Calculated properties

Compound, Space group, Functional, Remark, Result
pyrite-type manganese ditelluride, -, HSE06 hybrid DFT, -, calculated band gap 0.6 eV
rhombohedral CoF6Ti, R-3, PBEsol+U+V (U and V by linear response), -, fundamental gap from Hubbard-corrected PBEsol (PBEsol+U+V) 5.73 eV
trigonal Bi4SnTe7, P-3m1, optB86b-vdW, -, density 7.47 g/cm^3; energy relative to the most stable decomposition products 4 meV/atom
SrScF5, C2/c, r2SCAN+rVV10, -, bulk elastic modulus 67 GPa
rhombohedral InSe2Y, R-3m, r2SCAN+rVV10, -, E_form -1.5 eV atom⁻¹
LaCrOsO6, P-31c, r2SCAN+rVV10, -, E_form -2.3 eV atom⁻¹
rhombohedral O2RbTm, R-3m, DFT (PBE), 4f levels left out, calculated lowest direct bandgap 3.69 eV
hexagonal AsRbZn, P63/mmc, HSE06 hybrid DFT, -, calculated band gap 1.1 eV